| Compound | Symmetry | System | Theory | Remark | Result |
|---|---|---|---|---|---|
| ZrF4 in the amorphous phase | - | reaction Zr* + 4 F* + 2 C2H6(g) → Zr vacancy + ZrF2(C2H5)2(g) + 2 HF(g) at a top Zr atom (originally bonded to 6 F), 1.39 nm² supercell | ωB97M-V//r2SCAN+rVV10 | r2SCAN+rVV10 missed its lab check on which materials etch; one site of one small amorphous model | energy change of the overall reaction per etched atom 7.90 eV |
| amorphous In-Ga-Zn oxide (In:Ga:Zn = 1:1:2) | - | O atom (bonded to 1 Ga and 2 Zn; to 1 In, 1 Ga and 2 Zn without the defect; 2.88 Å from the defect) at an O vacancy with one H 4.3 Å away (charge -1; as H on metal; the missing O was bonded to 2 In and 2 Zn; the metals nearest to the vacant site are In at 1.7 Å, Zn at 1.9 Å, Zn at 2.0 Å, Zn at 2.6 Å and Zn at 3.3 Å) | HSE06 on r2SCAN geometries | such values missed their lab check; a learned potential made the glass; it may ionize in a larger cell; metals trap two of the electrons, and in HSE06 such forms are almost never as stable as charge +1; includes a lasting rearrangement of the glass | ¹⁷O quadrupole coupling C_Q (eQV_zz/h) -3.87 MHz |
| cubic SrTiO3 | Pm-3m | Re on Sr's site | r²SCAN | - | d_min(Re–O), q = +1 1.95 angstrom; Δr(Re) from the lattice site, q = +1 1.09 angstrom |
| Ru(0001), with a quarter layer of O in hcp hollows (2×2) | - | C atom (in C6H18N3Si; bonded to 3 H and N; one of 6 alike) of reacted SiH(NMe2)3 (split into C6H18N3Si (on O) and H (on Ru)), coverage 0.99 per nm² | RPBE ΔSCF on r2SCAN+rVV10 geometries | not checked against measurements; other products may be lower; the hole is probably overscreened in this small cell | work-function-corrected C 1s BE shift (adsorbate-free surface Φ added) relative to C coordinated to 3 H and one N in tris(dimethylamino)silane (TDMAS) vapor 0.19 eV |
| surface-hydroxylated m-HfO2(-111) (2.3 OH_t and 2.3 OH_br per nm²) | - | C atom (in C13H17HfO; bonded to 3 H and C; one of 2 alike) of the adsorbed product of the step O-H* + Hf(MeCp)2Me(OMe) → O-Hf(MeCp)2(OMe)* + CH4, coverage = 0.76/nm2 | HSE06 ΔSCF on r2SCAN+rVV10 geometries | not checked against measurements; the product may have lower forms | core-level C 1s binding-energy shift (relative to C bonded to 3 H and C in gaseous Hf(MeCp)2Me(OMe)) -0.21 eV |
| aqueous complexation of [Hg(C2H7NO)(H2O)3]²⁺ by C2H7NO yielding [Hg(C2H7NO)2]²⁺ + 3 H2O | - | ligand, in any protonation state: ethanolamine | ωB97M-V/SMD//B3LYP-D4 with 12 explicit outer waters | this method missed its lab check; the method's mean absolute error on like measurements is 2.5 log units | common logarithm of the equilibrium binding constant at 25 °C 8.8; ΔrG° at 25 °C -50.0 kJ/mol |
| B in-diffusion at the Al-terminated (110) surface of γ-TiAl | - | indices of the four-atom cell, 1.5 B atoms/nm², from its most stable site on the surface to that up to 2.15 Å deep | BEEF-vdW on rescaled rev-vdW-DF2 geometries | not checked against measurements | overall ΔE‡ (no ZPE correction) 1.10 eV |
| β-Si3N4(10-10) with 4.5 NH2 per nm² and 4.5 NH per nm², after exchanging 1.5 NH2 per nm² for Br | - | reaction NH2(surface) + 1/2 Br2(g) → Br(surface) + 1/2 N2(g) + H2(g), 1.32 nm² supercell | r2SCAN+rVV10 | not checked against measurements | mean ΔE_rxn from zero up to this coverage 0.30 eV |
| amorphous oxide of Ga and Zn in the atomic ratio 1:2 | - | O atom (bonded to 1 Ga and 3 Zn; 3.37 Å from the defect) at interstitial H (charge -1; as a hydroxyl; nearest metals Ga at 2.3 Å, Zn at 2.4 Å, Zn at 2.6 Å, Zn at 2.7 Å and Zn at 3.0 Å) | r²SCAN | not checked against measurements; a learned potential made the glass; metals trap two of the electrons, and in HSE06 such forms are almost never as stable as charge +1; includes a lasting rearrangement of the glass; without the cell's charged background, about 0.2 eV higher per unit of positive charge; with the core hole its sign may differ | ΔEB(O 1s, initial state) with respect to the pristine-film O average 0.12 eV; O 1s binding energy shift in the initial-state approximation, relative to the same atom without the defect 0.03 eV |
| amorphous oxide of In and Zn in the atomic ratio 1:2 | - | Zn atom (bonded to 4 O; to 5 O without the defect; 3.57 Å from the defect) at an O vacancy with one H 2.6 Å away (charge -1; as H on metal; the missing O was bonded to 2 In and 1 Zn; the metals nearest to the vacant site are Zn at 1.7 Å, In at 1.7 Å, In at 1.9 Å, In at 3.2 Å and Zn at 3.7 Å) | r²SCAN | not checked against measurements; a learned potential made the glass; metals trap two of the electrons, and in HSE06 such forms are almost never as stable as charge +1; without the cell's charged background, about 0.2 eV higher per unit of positive charge; with the core hole its sign may differ | ΔEB(Zn 1s, initial state) with respect to the pristine-film Zn average -0.07 eV; Zn 1s binding energy shift in the initial-state approximation, relative to the same atom without the defect 0.03 eV |
| aqueous complexation of [Hg(C2H3N3)(H2O)5]²⁺ by C2H3N3 yielding [Hg(C2H3N3)2(H2O)3]²⁺ + 2 H2O | - | ligand, in any protonation state: 1,2,4-triazole | LC-ωPBE-D3(BJ)/SMD//B3LYP-D4 with no outer waters | the same calculation in ωB97M-V/SMD missed its lab check; the method's mean absolute error on like measurements is 10.4 log units; a structure keeps a stray imaginary mode | common logarithm of the equilibrium binding constant at 25 °C 8.6 |
| hydroxylated rutile SnO2(110) with surface densities of 4.7 terminal and 4.7 bridging OH per nm² | - | C atom (in C4H12N2Sn; bonded to 3 H and N; one of 4 alike) of the adsorbed product of the step O-H* + O-Sn(NMe2)3* → (O)2Sn(NMe2)2* + HNMe2 (earlier: Sn(NMe2)4 binds at O-H and loses NMe2 as HNMe2), coverage = 0.78/nm2 | r2SCAN ΔSCF on r2SCAN+rVV10 geometries | not checked against measurements; the product may have lower forms | C 1s XPS peak shift in binding energy, referenced to the C site bonded to 3 H and N in the gas-phase TDMASn precursor 0.27 eV; ΔBE_initial(C 1s) vs. C bonded to 3 H and N in Sn(NMe2)4(g) 1.03 eV; ΔEFS(C 1s) relative to C bonded to 3 H and N in gaseous Sn(NMe2)4 -0.76 eV |
| W2N | I41/amd | V migration by the interstitial mechanism | RPBE on r2SCAN geometries | not checked against measurements; the host's order may not be its lowest | diffusion barrier along [010] 0.25 eV; activation energy for migration in three dimensions 0.67 eV; highest saddle-point energy along the V diffusion path relative to bulk V 5.90 eV |
| non-crystalline Ga2O3 | - | O atom (neighbours Ga at 1.85 Å (which has 4 O), Ga at 1.92 Å (5 O), Ga at 1.95 Å (5 O)), pristine, quenched model 8, 1 eV broadening, energies calibrated against the measured ZnO peak | r2SCAN with half a core hole | not checked against measurements; a learned potential made the glass | absolute height of the 1st of 3 peaks in the oxygen K-edge absorption spectrum 1.36 Mb; σ_abs at O K-edge peak 2 of 3 0.86 Mb; O K-edge absorption cross section at the 3rd of 3 peaks 0.80 Mb |
| amorphous In-Ga-Zn oxide (In:Ga:Zn = 2:1:3) | - | O atom (bonded to 2 In and 2 Zn; 2.77 Å from the defect) at interstitial H (charge -1; as H on metal; nearest metals Zn at 1.6 Å, Zn at 1.7 Å, Zn at 2.8 Å, Zn at 2.8 Å and Ga at 3.0 Å) | r²SCAN | not checked against measurements; a learned potential made the glass; usually not the lowest form at this charge; without the cell's charged background, about 0.2 eV higher per unit of positive charge; with the core hole its sign may differ | ΔEB(O 1s, initial state) with respect to the pristine-film O average -0.18 eV; O 1s binding energy shift in the initial-state approximation, relative to the same atom without the defect -0.03 eV |
| individual Ag atom on an uncovered GaAs(110) substrate | - | - | transition-state theory on rev-vdW-DF2 with r2SCAN+rVV10's prefactor | the same calculation in r2SCAN+rVV10 missed its lab check on barriers; the prefactor is assumed, and may be tenfold off | per-path rate constant for hopping in the lowest-barrier direction at 25 °C 2.7e+09 s⁻¹; per-path rate constant for hopping in the lowest-barrier direction at 100 °C 9.4e+09 s⁻¹; per-path rate constant for hopping in the lowest-barrier direction at 250 °C 3.9e+10 s⁻¹ |
| wurtzite CdS (P63mc) with Al on 6.25% of the Cd sites (1.2×10²¹ cm⁻³) | - | periodic array of neutral dopants, at the undoped r2SCAN+rVV10 lattice, no spin-orbit coupling | HSE06 on r2SCAN geometries | not checked against measurements | shift of the valence band maximum on doping, referenced to the host atomic cores -0.070 eV; fraction of spectral weight preserved at the valence band edge 81 %; Al character at the top of the valence band 0.1 %; change in CBM energy due to doping, with the host atom cores as reference -0.265 eV; conduction-band-edge spectral weight after doping 96 %; atom-projected weight of Al at the conduction band edge EC 3.7 % |
| OH-terminated anatase TiO2(001) with 4.7 terminal OH groups per nm² | - | reaction O-H* + GaMe3 → O-GaMe2* + CH4 (first ligand exchange), 1.28 nm² supercell | rev-vdW-DF2//r2SCAN+rVV10 | r2SCAN+rVV10 missed its lab check on barriers | surface reaction barrier from the adsorbed reactant, E_act 0.45 eV; transition state energy with respect to the isolated reactants -0.28 eV; reverse activation energy from the adsorbed products 1.35 eV |
| interstitial H in amorphous In-Hf-Zn oxide (In:Hf:Zn = 3:1:2) | - | 145-atom sample no. 3 | r²SCAN | a learned potential made the glass; not checked against measurements; the RPA puts such levels lower in energy | level depth EC − ε(+1/-1) with each charge at its own most stable site (charge -1 limited to the hydride form) -0.83 eV; depth of the thermodynamic transition level ε(+1/-1) below the CBM, using the most stable site for each charge -0.62 eV |
| 4H-SiC | - | magnesium–oxygen defect pair (Mg(Si)–O(C)), 4H polytype, charge +1, spin 1/2, on the hexagonal site of C and the quasi-cubic site of Si, about C1 symmetry, nucleus: C with 4 Si at 1.88 to 1.90 Å, 2.89 Å from the atom with the most spin, the higher in isotropic coupling's size of 2 such | HSE06 | - | smallest-magnitude principal component of the carbon-13 HFC tensor 7.23 MHz; ¹³C hyperfine principal value A2 (intermediate in magnitude) 7.36 MHz; largest-magnitude principal value of the ¹³C hyperfine tensor 27.0 MHz; core polarisation term of the ¹³C isotropic HFCC -7.11 MHz |
| cubic GaP | - | substitutional platinum on the gallium site, charge -2, spin 1/2, about Cs symmetry, nucleus: P with 4 Ga at 2.35 to 2.38 Å, 5.87 Å from the atom with the most spin, mean of 4 alike | DD-PBE0 on HSE06 geometries | the isotropic part lacks core polarization | isotropic ³¹P hyperfine coupling constant 50.6 MHz; anisotropic part of the ³¹P hyperfine tensor, (A∥ − a_iso)/2 8.17 MHz |
| hydroxylated hexagonal La2O3(0001), with 10.0 OH per nm² | - | C atom (in C2H6Al; bonded to 3 H and Al; one of 2 alike) of the adsorbed product of the step O-H* + AlMe3 → O-AlMe2* + CH4, coverage 0.83 per nm² | r2SCAN ΔSCF on r2SCAN+rVV10 geometries | not checked against measurements; one of several forms of this termination; the surface is metastable, as it has a lower form; the product may have lower forms; a little less sure, as it converged slowly | ΔBE(C 1s) vs. C bonded to 3 H and Al in AlMe3(g) -2.21 eV; screening (final-state) component of the C 1s XPS shift relative to C bonded to 3 H and Al in free Al(CH3)3 molecules -1.02 eV |
| H migration (outward) at Al3Ti(110) (Al termination) | - | weakest-bound H_ads of 7 per cell (10.0 atoms nm⁻²), starting 2.15–5 Å below the surface and ending in the first 2.15 Å below it, both at minimum-energy sites, coadsorbates staying on the surface | BEEF-vdW on rescaled rev-vdW-DF2 geometries | not checked against measurements | overall ΔE‡ (no ZPE correction) 0.94 eV |
| bare Si0.5Ge0.5(100), with buckled dimers (p(2×2)) | - | one impact of a neutral 50 eV Ar atom, incident at 55° from the normal, on a line that passes 1.65 Å from Ge at the top and 1.99 Å from Ge 1.5 Å below the top, slab at 0 K, depths below the host's highest atom, negative above it | r2SCAN molecular dynamics | one trajectory, not a mean | kinetic energy of the substrate at t = 26.7 fs 1.68 eV; kinetic energy of the substrate at t = 31.1 fs 2.01 eV; kinetic energy of the substrate at t = 42.9 fs 3.53 eV; kinetic energy of the substrate at t = 50.1 fs 8.47 eV; kinetic energy of the substrate at t = 75.9 fs 8.50 eV; kinetic energy of the substrate at t = 96.2 fs 8.04 eV |